DFT results

rocksalt germanium carbide, (001) surface plane, 6.5 Å film
functional: DFT-LDA
vacuum work function: 5.03 eV

hafnium titanate (HfTiO₄) (P2₁, #4), niobium-on-titanium substitution, 25% Nb
functional: GGA-PBEsol
total magnetic moment per cell: 1 Bohr magnetons
largest single-site spin moment (m_max): 0.244 Bohr magnetons

cadmium telluride (CdTe), (110)-cut slab, about 14 Å thick, with Se for the outermost Te
functional: HSE06@PBE
electron affinity (EA): 4.06 eV

ZrHf₂S₂Se₄ (Cm, #8), chlorine-on-selenium substitution (site 4 of 4), 1 in 12
functional: PBE+D3(BJ)
substitution energy: -0.74 eV

Nb2AsP (Imm2), (010) surface, 3.4 Å film
functional: SevenNet-l3i5 (machine-learned potential)
surface energy γ: 1.66 J/m²

NiIrGe₂ (Pmn2₁, #31), (100) surface plane, 7.3 Å film
functional: GGA-PBEsol
electronic density of states near the Fermi level (within about 0.2 eV): 0.599 states/eV per atom

InGa2AlO6 (R3), Cd substituting for In, 1 in 4
functional: DFT-LDA
length of lattice vector a: 5.031 Å
unit-cell parameter c: 13.48 Å
mean distance between the dopant and its 6 nearest neighbours: 2.229 Å
ΔV_atom/V_atom: 0.321 %

Sn₄Cu (Ccce, #68), (110) surface plane, 8.3 Å film
functional: GGA-PBEsol
vacuum work function: 4.11 eV

Hf₃Ge₃N₈ (Imm2, #44)
functional: GGA-PBE
length of lattice vector a: 6.002 Å
b-axis lattice constant: 6.273 Å
unit-cell parameter c: 9.092 Å

NbO2 (P63/mmc)
functional: MACE-MPA-0 (machine-learned potential)
remark: doubtful: it includes the strain energy of another functional's geometry
enthalpy of formation: -2.28 eV atom⁻¹
observed: NbO2 (I41/a): formation enthalpy = -790 kJ/mol

NiSb₂O₄ (P4₂/mbc, #135), neutral nickel on the antimony site, 28-atom cell
functional: GGA-PBE
remark: not the ground state; doubtful
mean outward relaxation of the nearest neighbours around the defect: 0.010 Å
largest host-atom relaxation distance: 0.225 Å

hafnium germanate (HfGeO₄) (I4₁/a, #88), (001) surface plane, 5.3 Å film
functional: HSE06@PBE
electron affinity (EA): 3.77 eV

Sn₃C₂Ge (P3m1, #156), nitrogen-on-carbon substitution (site 2 of 2), 25% N
functional: GGA-PBEsol
length of lattice vector a: 3.794 Å
unit-cell parameter c: 9.517 Å
mean distance between the dopant and its 4 nearest neighbours: 2.233 Å
ΔV_atom/V_atom: 1.337 %

FeCrB₄ (P-6m2, #187), cobalt-on-iron substitution, 1 in 4
functional: WC
remark: doubtful: it includes the strain energy of another functional's geometry
substitution energy: 0.32 eV

Pt₅La (P6/mmm, #191)
functional: SCAN
electronic density of states near the Fermi level (within about 0.4 eV): 0.597 states/eV per atom

SnVS₃Se (P2₁/m, #11)
functional: DFT-LDA
electronic density of states near the Fermi level (within about 0.4 eV): 0.616 states/eV per atom
spin polarisation of the electronic states near the Fermi level: 19.09 %
largest single-site spin moment (m_max): 0.424 Bohr magnetons

epsilon-SnAg₃ (Pmmn, #59), (100) surface plane, 4.9 Å film
functional: GGA-PBE
vacuum work function: 4.33 eV

AlInNSb (P3m1, #156)
functional: GGA-PBEsol
average volume per atom: 21.2 Å³/atom

GeSi₄C₅ (I-4m2, #119), neutral carbon self-interstitial, 50-atom cell
functional: GGA-PBE
remark: doubtful: the moment doesn't fit the electron count, so bands are partly filled on this k-mesh
total magnetic moment per cell: 1.871 Bohr magnetons
largest single-site spin moment (m_max): 0.219 Bohr magnetons

Ga₅InN₆ (P31m, #157), (10-10) surface plane, 14.6 Å film
functional: HSE06@PBE
ionization energy: 6.79 eV

Al2CS (R3m), (11-20) surface, 6.9 Å film
functional: DFT-LDA
ionization energy: 4.89 eV

rubidium chloride (RbCl) (Cmmm, #65), barium-on-rubidium substitution, under -1.2% of biaxial strain in the (110) plane, 25% Ba
functional: GGA-PBEsol
remark: doubtful
total magnetic moment per cell: 0.472 Bohr magnetons
largest single-site spin moment (m_max): 0.050 Bohr magnetons

Ge₃SeS₅ (C2, #5)
functional: optB88-vdW
remark: doubtful
direction-averaged hole mass mh (harmonic mean): 2.301 m0

TaWAl6 (P4/mmm)
functional: vdW-DF-C09
remark: doubtful
electronic density of states near the Fermi level (within about 0.4 eV): 0.369 states/eV per atom